zincblende indium phosphide [F4̄3m, cubic], vacancy–Si complex (VIn–SiIn), spin-1/2 center with charge -1 and roughly C1 symmetry by r2SCAN on HSE06 geometries => net unpaired spin on all indium atoms combined 0.04 electrons, net unpaired spin on all phosphorus atoms combined 0.96 electrons, net unpaired spin on all silicon atoms combined 0.00 electrons
B/P co-doped amorphous silica (3 B and 2 P per 14 Si, Si₂₈B₆P₄O₇₅ supercell), reaction Si-O + HBr → Si-Br + H-O of one molecule with one Si-O bond, transition state for attack on a representative 1.62 Å Si–O bond, attacked Si coordinated by 4 O, leaving O by 2 Si at 142° to that bond by r2SCAN+rVV10 (remark: the glass is a bond-switching model; the attacked bond doesn't fully break) => Bader charge on Si at the site of attack 3.24 e, atoms-in-molecules (AIM) net charge of the leaving oxygen -1.56 e, Bader charge of the molecule-derived Br -0.75 e, transferred-H Bader charge 0.72 e
non-crystalline In–Ga–Zn oxide with [In]:[Ga]:[Zn] = 4:1:1, In atom (bonded to 5 O; 3.15 Å from the defect) at an O vacancy holding one H (charge +1; as H on metal; the missing O was bonded to 3 In; nearest metals In at 2.1 Å, In at 2.3 Å, In at 2.5 Å, In at 3.1 Å and In at 3.2 Å) by LAK on r2SCAN geometries (remark: such values missed their lab check, which had only other elements; a learned potential made the glass; the sign means little, as η is near 1) => C_Q (e²qQ/h) of ¹¹⁵In -277 MHz
cubic scandium oxide [Ia3̄, cubic], Se replacing O (SeO) by r2SCAN with HSE06 band edges (remark: a charge may not be stable; the host's gap may be too narrow; the carriers probably lie mostly on the host's atoms) => (0/-2) charge transition level above the VBM 5.30 eV, (0/-2) charge transition level below the CBM 0.39 eV
O vacancy close to the o-HfO₂(100)/a-SiO₂ heterointerface, distance to interface 2 = 2.1 Å, in a-SiO₂, Si coordination number 2 by TASK (remark: one site in one model; a metastable level in HSE06; not converged with the cell's size; the same calculation in HSE06 missed its lab check) => (+2/+1) charge transition level above the VBM of orthorhombic HfO₂ 1.95 eV
SiO₂(101) (α-cristobalite, 4.9 single silanols/nm²), reaction O-B(OMe)2* + H2O → O-B(OH)(OMe)* + MeOH (co-reactant's ligand exchange; following O-H* + B(OMe)3 → O-B(OMe)2* + MeOH; the grafted B is bonded to one O of the surface), slab area 1.63 nm² per cell by r2SCAN+rVV10 => position of the slab's highest filled level on the vacuum scale prior to the reaction step -7.38 eV, lowest unoccupied energy level of the starting slab with respect to vacuum -1.29 eV, surface-normal dipole of the simulation cell at the TS minus that of the surface before reaction (positive outwards) 0.03 e Å
the aqueous equilibrium [Ge(C3H2O4)2(H2O)2] ⇌ [Ge(C3H2O4)2(OH)(H2O)]⁻ + H⁺, ligand, in any protonation state: malonate by ωB97M-V/SMD//B3LYP-D4 with 12 explicit outer waters (remark: this method missed its lab check; the method's mean absolute error on like measurements is 1.6 log units) => negative base-10 logarithm of the acid dissociation constant at 25 °C 0.1, ΔrG⦵(25 °C) 0.5 kJ/mol
pristine (0001) surface of hexagonal La₂O₃, ordered monolayer of the phosphonic acid C6H7O3P (R-PO(OH)2 → RPO3H* + H*, R = phenyl, H* on a surface anion), 3.74 × 10¹⁴ molecules/cm², 2 per cell by rev-vdW-DF2 (remark: this kind of calculation missed its lab check; such tilts were far too large; protons moved, so the layer isn't quite the equation's product; includes a rearrangement of the surface) => average cant angle of the tails, measured from the surface normal 24 °
monoclinic zirconia, Li replacing Zr (LiZr), charge -1, atom: Li with 5 O at 1.96 to 2.32 Å, part of the defect by DFT-r2SCAN => QTAIM atomic charge of Li in the ground state 0.88 e
(0001̄)-oriented 4H-SiC in which every outermost carbon atom carries one hydrogen atom, etch step (*Si)CH3 → *SiH + CH2(g) (CH2 leaving; once the site has reacted with 2 H2), supercell cross-section 0.98 nm² by r2SCAN+rVV10 (remark: may include the relief of strain in an etched pit; on the hexagonally stacked one of this polytype's two terraces) => zero-point correction to the reaction energy to the separated products -0.30 eV
Cl_O in amorphous In-Ga-Zn-O (In:Ga:Zn = 3:1:1), O site, first shell in the undefected cell: 2 Zn at 2.00, 2.06 Å + 2 In at 2.12, 2.21 Å by DD-PBE0 (remark: a learned potential made the glass; not checked against measurements; one site in one model) => Fermi level, counted upwards from the conduction band minimum, at which the ion takes two electrons and parts into a neutral O vacancy and a distant ion (charge +1) 0.48 eV
non-crystalline In–Ga–Zn oxide with [In]:[Ga]:[Zn] = 3:1:2, O atom (bonded to 4 In; to 4 In and 1 Zn without the defect; 3.78 Å from the defect) at an O vacancy holding two H (charge +2; as one H on metal and a hydroxyl; the missing O was bonded to 1 In and 2 Zn; nearest metals Zn at 1.9 Å, Zn at 2.0 Å, In at 2.1 Å, In at 3.3 Å and Ga at 3.4 Å) by DFT-r2SCAN (remark: not checked against measurements; a learned potential made the glass; without the cell's charged background, about 0.2 eV higher per unit of positive charge; with the core hole its sign may differ) => initial-state O 1s core-level shift (CLS) from the mean O binding energy in the defect-free film -0.12 eV, initial-state O 1s core-level shift (CLS) from the same atom's binding energy in the pristine structure 0.23 eV